Calculated properties

OH/H-terminated Ge(100)-(2×1), one of each per dimer, with all OH groups on the same side of the dimer row, reaction O-H* + Si2Cl6 → O-Si(SiCl3)Cl2* + HCl (first ligand exchange; SiCl3 = trichlorosilyl), A = 1.28 nm² per surface cell / transition-state theory on rev-vdW-DF2//r2SCAN+rVV10 (remark: r2SCAN+rVV10 missed its lab check on barriers; a barrierless path may exist; a lower path may exist; this method's largest rise lies between other states) / log10 of the rate constant of crossing the barrier in s⁻¹ (from the adsorbed state, 100 °C) 8.7 / log10 of the rate constant of crossing the barrier in s⁻¹ (from the adsorbed state, 200 °C) 9.5 / log10 of the rate constant of crossing the barrier in s⁻¹ (from the adsorbed state, 300 °C) 9.9 / log10 of the rate constant of crossing the barrier in s⁻¹ (from the adsorbed state, 400 °C) 10.3